Calculated properties

Formula & Symmetry & Theory & Remark & Result \\
\hline
BaAsTeO$_{6}$ & P312 & DFT (r2SCAN) & has imaginary modes & softest phonon mode frequency (negative if unstable) -493 cm^-1 \\
SrVSiO$_{5}$ & C2/c & r²SCAN+U & has imaginary modes & softest phonon mode frequency (negative if unstable) -223 cm^-1; frequency of the highest phonon mode 989 cm^-1; highest zone-center longitudinal optical phonon frequency 975 cm^-1 \\